Simulation summary

| Formula | Symmetry | Functional | Remark | Energy of mixing from ZnSe and BeSe in the F-43m structure [meV/atom] |
|---|---|---|---|---|
| BeZn$_{3}$Se$_{4}$ | No. 215 | HISS | doubtful: it includes the strain energy of another functional's geometry | 19.23 |